First-principles data

Q: What does BEEF-vdW give for HfSnO4 (I4_1/a, #88) (remark: doubtful: the cell and its end members may not have kept one structure)?
A: The mixing enthalpy with respect to P42/nmc HfO2 and P42/nmc SnO2 is -18.55 meV per atom.